r2SCAN predicts that Ir2La6Pt in No. 162 has a Pt 5d orbital occupancy per atom of 8.9 and an occupied Pt 5d band center relative to the Fermi level of -3.85 eV. r2SCAN gives In6Sc5 in No. 71 a minimum Sc–In interatomic distance of 2.98 Å and a NN In–In separation of 3.00 Å. r2SCAN+U gives Tb3Fe5O12 in Ia-3d a total magnetic moment without the 4f contribution of 5 μB per formula unit and a magnetization excluding 4f moments of 0.24 T. r2SCAN+rVV10 predicts that Ba2BiCa2NSb in No. 107 has a CIELAB lightness L* of 56, a CIELAB a* of -6, a CIELAB b* of -6 and a C* (CIELAB color) of 9. r2SCAN gives CoEuOSe in No. 186 a magnetic moment on the europium atom of 6.47 μ_B, a magnetic moment on the cobalt atom of -2.12 μ_B, a magnetic moment on the oxygen atom of -0.19 μ_B and a magnetic moment on the selenium atom of -0.13 μ_B. r2SCAN predicts that Sc2ZnZr in No. 123 has a Sc 3d orbital occupancy per atom of 1.9, an occupied Sc 3d band center relative to the Fermi level of -1.21 eV, a Zr 4d orbital occupancy per atom of 3.3, an occupied Zr 4d band center relative to the Fermi level of -1.05 eV, a Zn 3d orbital occupancy per atom of 9.9 and an occupied Zn 3d band center relative to the Fermi level of -7.20 eV. r2SCAN+rVV10 gives Sb5Sc4Zr in No. 71 an elastic constant C11 of 134 GPa, an elastic constant C12 of 25.2 GPa, an elastic constant C13 of 73.7 GPa, an elastic constant C22 of 187 GPa, an elastic constant C23 of 25.1 GPa and an elastic constant C33 of 134 GPa. r2SCAN predicts that PrCo2Ge2 in I4/mmm (remark: 4f moments left out) has a logarithmic volume derivative of the magnetic moment of 2.35 and a B of 110 GPa. r2SCAN gives BaH9Tc in No. 194 a minimum Tc–H interatomic distance of 1.64 Å and a minimum Ba–H interatomic distance of 2.77 Å. r2SCAN gives Sn4Y3Zn4 in No. 71 a density of states at the Fermi level with spin-orbit coupling of 0.29 per eV per atom. r2SCAN gives LiN2O6Rb in No. 15 a ΔEf of -1.01 eV atom⁻¹. r2SCAN gives Na2Si2O5 in P21/c a mean Bader atomic volume of sodium of 8.8 Å3, a mean Bader atomic volume of silicon of 2.8 Å3 and a mean Bader atomic volume of oxygen of 18.5 Å3. r2SCAN+U gives Fe2O4Tm in No. 12 a DOS at the Fermi level of 0.15 per eV per atom. r2SCAN predicts that LaAl2Ge2 in P-3m1 has an interband imaginary permittivity ε″ at 0.5 eV of 7.2, an interband imaginary permittivity ε″ at 0.75 eV of 20, an interband imaginary permittivity ε″ at 1 eV of 15, an interband imaginary permittivity ε″ at 1.25 eV of 11, an interband imaginary permittivity ε″ at 1.5 eV of 7.7 and an interband imaginary permittivity ε″ at 2 eV of 14. r2SCAN+U gives CoF6NiZn in No. 163 an electric field gradient Vzz at Zn of 1.28 ×10²¹ V/m², an asymmetry parameter of the electric field gradient at Zn of 0.00, a Zn quadrupolar coupling magnitude of 3.77 MHz, a highest-frequency Zn NQR line of 1.13 MHz, an electric field gradient Vzz at Ni of -0.152 ×10²¹ V/m² and an asymmetry parameter of the electric field gradient at Ni of 0.00. r2SCAN predicts that Co5Fe in No. 164 has a resistivity–mean free path product along the worst axis of 7.25 ×10⁻¹⁶ Ω m² and a spin polarization P of the electric current of 58 %. r2SCAN+U predicts that Mg30MnO32Y in No. 123 has a magnetic moment on the manganese atom of 3.90 μ_B. r2SCAN predicts that Ba2O3Zr in No. 71 has a reflectance dip wavelength of 650 nm and a R_min at the reflectivity dip of 22 %. r2SCAN gives As2Mn3SiTi3 in No. 189 a bulk modulus B of 124 GPa. r2SCAN predicts that AsC2Hf4 in No. 63 has a calculated Eg (with SOC) of 0.00 eV. r2SCAN gives Ba2Ag6InAl in C2/m a modulus of rigidity (G) of 17.1 GPa, a Young's modulus E of 46.0 GPa, a ν of 0.34, a calculated density of 6.70 g/cm^3, a B of 48.6 GPa and a universal anisotropy index A^U of 2.2. r2SCAN predicts that Hf2MoNi in No. 123 has a width of the energy range where the principal components of Re ε differ in sign of 0.00 eV and a mean imaginary part of the interband dielectric function from 800 to 2500 nm of 42. r2SCAN+rVV10 predicts that S3SnZr in No. 11 has an average Zr Bader charge of 2.16 e, an average Sn Bader charge of 1.11 e and an average S Bader charge of -1.09 e. r2SCAN predicts that Ba2Ga3Sn in No. 25 has a Ba 5p orbital occupancy per atom of 6.0, an occupied Ba 5p band center relative to the Fermi level of -13.88 eV, a Ga 4s orbital occupancy per atom of 1.2, an occupied Ga 4s band center relative to the Fermi level of -6.55 eV, a Ga 4p orbital occupancy per atom of 2.6 and an occupied Ga 4p band center relative to the Fermi level of -2.37 eV.